tetragonal ordered BeTe0.5Se0.5 (#122) was studied in r2SCAN+rVV10, where its a-axis lattice thermal conductivity at 300 K (r2SCAN, phonon BTE) equals 44.26 W/(m K), its BTE-calculated b-direction phonon thermal conductivity κ_ph at 300 K in r2SCAN equals 44.26 W/(m K), its c-axis lattice thermal conductivity at 300 K from the Boltzmann transport equation with r2SCAN equals 44.75 W/(m K), its phonon mean free path at which the normalized cumulative κ_L reaches 0.5 (BTE with r2SCAN, T = 300 K) equals 165.4 nm, its direction-averaged phonon thermal conductivity of the isotopically pure crystal at 300 K from the Boltzmann transport equation with r2SCAN equals 70.44 W/(m K) and its Γ_4ph/Γ_total of heat-carrying phonons at 300 K (r2SCAN, BTE) equals 6.1 %.

a (100)-oriented cubic V2ZnO4 surface (#227) was studied in DFT-r2SCAN, where its surface formation energy equals 1.43 J/m^2.